Sc8C2N2Se3S [No. 12] by BEEF-vdW → electronic density of states near the Fermi level (within about 0.4 eV) 0.298 states/eV per atom
NbTa4CrGe6 [No. 10] by HISS → electronic density of states near the Fermi level (within about 0.4 eV) 0.384 states/eV per atom, spin polarization near the Fermi level 7.03 %, highest spin magnetic moment among all atomic sites 3.607 Bohr magnetons
PtRu5CoW5 [No. 44] by r2SCAN+rVV10 → electronic density of states near the Fermi level (within about 0.4 eV) 0.794 states/eV per atom
Cr5B3 [I4/mcm], -0.75% biaxial strain in the (001) plane by r2SCAN+rVV10 → electronic density of states near the Fermi level (within about 0.4 eV) 0.754 states/eV per atom
CrWSi4C6 [No. 156], under biaxial strain of +2.4% in the (0001) plane, other dimensions fixed by MS0 → electronic density of states near the Fermi level (within about 0.4 eV) 0.183 states/eV per atom, spin polarization near the Fermi level 15.48 %, highest spin magnetic moment among all atomic sites 2.167 Bohr magnetons
Co6PdPt5 [No. 71], (001) plane strained biaxially by +2.4% by r2SCAN meta-GGA → electronic density of states near the Fermi level (within about 0.4 eV) 0.802 states/eV per atom, spin polarization near the Fermi level -60.99 %, highest spin magnetic moment among all atomic sites 2.212 Bohr magnetons, average in-plane stress (tensile positive) 2.565 GPa
Ag2CuAu9 [No. 65] by r2SCAN meta-GGA → electronic density of states near the Fermi level (within about 0.4 eV) 0.262 states/eV per atom
Sn2GeC5 [No. 44] by r2SCAN+SOC → electronic density of states near the Fermi level (within about 0.4 eV) 0.249 states/eV per atom